Compound; Space group; Case; Theory; Ionization potential (IP) [eV]
Cd2In2O5(11-20) surface; R3m; film thickness 5.3 Å; PBEsol; 5.48
In2SnS; I-42d; (110) surface, 6.6 Å film; MS0; 4.45
PtSSe; -; 2D sheet; PBEsol; 5.91
Ga4N3P(11-20) surface; R3m; film thickness 5.0 Å; r2SCAN; 5.33
USeO5; P2_1/m; 2D sheet, layer count 2; HSE06+D3(BJ); 8.09
AcLaS4(0 1 0) surface; Cm; film thickness 10.3 Å; r2SCAN; 4.90
niobium trisulphide-I; P-1; 2D sheet, layer count 2; GAM; 4.83
zinc metatitanate(0 1 0) surface; Cmc2_1; film thickness 13.7 Å; r2SCAN; 6.45